Simulation summary

According to DFT (r2SCAN), Ga2 Rh1 Y1 (Cmcm, no. 63) has a Ga NQCC (absolute value) of 23.9 MHz and a highest-frequency Ga NQR line of 11.9 MHz.